| Compound | Symmetry | Theory | Result |
|---|---|---|---|
| WOs₂Be | #225 | r2SCAN | D_calc 17.66 g/cm³; decomposition energy (negative if stable) 84 meV/atom; cohesive energy of the solid 7.10 eV/atom; density of states at the Fermi level 0.12 per eV per atom |
| Tm₂CO | #141 | r2SCAN | D_calc 10.65 g/cm³; decomposition energy (negative if stable) -80 meV/atom; density of states at the Fermi level 0.03 per eV per atom |
| WReB₂ | #109 | r2SCAN | D_calc 15.99 g/cm³; decomposition energy (negative if stable) 167 meV/atom; cohesive energy of the solid 7.18 eV/atom; density of states at the Fermi level 0.47 per eV per atom |
| rubidium hexafluorotantalate | #148 | r²SCAN+rVV10 | D_calc 5.13 g/cm³; decomposition energy (negative if stable) -60 meV/atom; cohesive energy of the solid 5.36 eV/atom |
| NaSmB₄O₈ | #18 | r2SCAN | D_calc 3.66 g/cm³; decomposition energy (negative if stable) 40 meV/atom |
| Ba₂(SeO₃)(SeO₄) | #2 | r2SCAN | D_calc 4.70 g/cm³; decomposition energy (negative if stable) 26 meV/atom; cohesive energy of the solid 4.57 eV/atom |
| NbV2Cl6 | P-31c | r²SCAN+U+rVV10 | D_calc 3.47 g/cm³ |
| TiICl₂ | #63 | r²SCAN+U+rVV10 | D_calc 3.43 g/cm³; decomposition energy (negative if stable) 38 meV/atom |